## transition state for the gas-phase protolysis reaction Sn(CH3)4 + HCl → Sn(CH3)3Cl + CH4, along the singlet reaction coordinate
ωB97X-D3(BJ) results
imaginary frequency magnitude: 1026 cm-1
Hirshfeld group charge Q of the atoms originating from the first reactant: 0.29 e